harmonic transition-state theory on RPBE//rev-vdW-DF2 gives *CH3N(CH)CH2 + *O → *CH3N(CH)CH + *OH on Mo(110) a log10 of the forward reaction rate per site in s⁻¹ at unit coverages and 200 °C of -1.4, a log10 of the forward reaction rate per site in s⁻¹ at unit coverages and 300 °C of 1.1, a log10 of the forward reaction rate per site in s⁻¹ at unit coverages and 400 °C of 2.9 and a log10 kb (s⁻¹ per site, unit coverages) at 300 °C of 7.6.